DFT results

Zr₃AlC₂ MAX phase (P6₃/mmc), B replacing C (B_C), 1 out of 16 / DFT-r2SCAN / substitution energy 1.36 eV
Mn₆BGe₂ (P6̄2m), neutral Mn vacancy (V_Mn) (14-fold site), 27-site supercell / PBEsol+DMFT / maximum dynamically screened moment of a d shell in the paramagnetic state 3.074 μB / largest instantaneous d-shell magnetic moment 3.338 μB
stannite Cu₂CdSnS₄ (I4̄2m), Nb replacing Cd (Nb_Cd), 1 out of 4 / LDA (VWN) / calculated E_LUMO − E_HOMO 0.000 eV
K2C4N4IBr (C2/m) / DFT-HSE06 (remark: doubtful: it includes the strain energy of another functional's geometry) / mixing energy relative to KC₂N₂I and KC₂N₂Br in the C2/m structure 0.387 meV/atom
HfGeSiN₄ (I2₁2₁2₁), Al replacing Si (Al_Si), 1 out of 4 / DFT-PBEsol / substitution energy 1.74 eV
MgBrAt (C2/m), sheet, 1 layer / HSE06+D3 / E_vac − E_VBM 6.36 eV
TiSn₂TaS₈ (P2/m), freestanding sheet, thickness of 2 layers / optPBE-vdW (remark: doubtful: the cells may differ in a second way, such as a distortion that only some of them made, so their differences needn't come from the stated change) / electronic density of states near the Fermi level (within about 0.2 eV) 0.183 states/eV per atom
YInSe₃ (P2₁/m), (010) face, 8.3 Å thick layer / DFT-HSE06 / nearest-neighbor distance averaged over all atoms 2.640 Å / slab thickness between the outermost nuclei 7.083 Å / shortest interatomic distance 2.519 Å
In₆As₅Sb (P4̄m2), Zn replacing In (Zn_In) (site 3 of 3), 8.33% Zn substitution / SOGGA / calculated E_LUMO − E_HOMO 0.000 eV
AgGaS₂ (Pmn2₁), (010) face, 15.8 Å thick layer / DFT-HSE06 / E_surf 0.24 J m-2
Ca3PtAl3Sn2 (P-62m), (10-10) surface, 6.3 Å film / HISS+SOC / WF 3.65 eV
UHg₂ (P6/mmm), (101̄0) face, 8.8 Å thick layer / MS-B86bl (remark: doubtful: it includes the strain energy of another functional's geometry) / E_surf 0.95 J m-2
Ti₃Pd₂PtGe₂Si (Amm2) / HSE12s (remark: doubtful: the average over energy may be far from the value at the Fermi level itself, and can even change the other way) / electronic density of states near the Fermi level (within about 0.4 eV) 0.400 states/eV per atom
Ga₂SnTe (I4̄2d), (110) face, 10.9 Å thick layer / r2SCAN+SOC (remark: doubtful: it includes the strain energy of another functional's geometry) / E_surf 0.51 J m-2
cubic perovskite PbGeO₃ / DFT-r2SCAN / polycrystalline P-wave velocity 6.080 km s⁻¹ / isotropic aggregate V_S 3.549 km s⁻¹ / θ_D from the mean sound velocity 521.2 K
PtGe₂ (P1̄), neutral Pt vacancy (V_Pt), 36-atom cell, Ge-rich growth conditions / DFT-HSE06 (remark: doubtful: it includes the strain energy of another functional's geometry) / energy of formation 2.04 eV